Simulation summary

HSE06 run on m-HfO2, La(Hf)-Lu(Hf) complex, charge -1, spin 1/2, about C1 symmetry, nucleus: Hf with 7 O at 2.03 to 2.30 Å, 3.97 Å from the atom with the most spin (remark: this charge is never the stable one; the isotropic part lacks core polarization) finished: Hf-177 isotropic HFCC = 6.62 MHz, ¹⁷⁷Hf dipolar HFC A_dip (A∥ = A_iso + 2A_dip) = 3.13 MHz
PBEsol on HSE06 geometries run on ordered Hf0.5Zr0.5O2 (Pc, monoclinic), La(Zr)-H(i) complex, polar orthorhombic phase, Hf and Zr in alternate (001) planes, charge -1, spin 1/2, about C1 symmetry, nucleus: Hf with 7 O at 2.04 to 2.25 Å, 3.46 Å from the atom with the most spin (remark: hardly checked against measurements for such a metal; this charge is never the stable one; the isotropic part lacks core polarization) finished: Hf-177 isotropic HFCC = 10.2 MHz, ¹⁷⁷Hf dipolar HFC A_dip (A∥ = A_iso + 2A_dip) = -0.47 MHz
DD-PBE0 on HSE06 geometries run on Hf1 O4 Si1 (I41/amd, tetragonal), F(O)-P(Si) complex, charge +1, spin 1/2, about Cs symmetry, nucleus: Hf with 7 O at 2.09 to 2.26 Å and 1 F at 2.22 Å, 3.52 Å from the atom with the most spin (remark: this charge is never the stable one; the isotropic part lacks core polarization) finished: Hf-177 isotropic HFCC = 16.1 MHz, ¹⁷⁷Hf dipolar HFC A_dip (A∥ = A_iso + 2A_dip) = 1.62 MHz